DFT results

monoclinic Na₂O₆IBr (Cm)
functional: MACE-MPA-0 (machine-learned potential)
cell volume per atom: 22.3 Å³ per atom

tetragonal Cd₅S₂Se₂Te (I4̄m2), uniaxial strain ε = -4.5% along [001]
functional: Stillinger-Weber (force field)
cell volume per atom: 27.2 Å³ per atom